Simulation summary

Within r2SCAN+rVV10, a surface O atom (bonded to Ga and 3 In; 2.9 Å below the adsorbate-free surface's top heavy atom) beside reacted HF (split into F (on In and Zn) and H (on O)) on bare amorphous InGaZnO4 (coverage 0.86 per nm²) (remark: one small patch, and a learned potential made the glass; other products may be lower) is found to have a bond length d(O-Ga) of 1.86 Å, a smallest bonded O–In distance of 2.19 Å and a largest bond length d(O–In) of 2.37 Å.